GGA-PBE predicts that Cu₂As₂S₃TeSe₂ (Cm) has an average distance from the Cu site to its 5 nearest neighbors of 2.594 Å.